First-principles data

Sc3TaCo4 (P4/mmm, #123)
functional: BEEF-vdW
calculated bandgap energy: 0.00 eV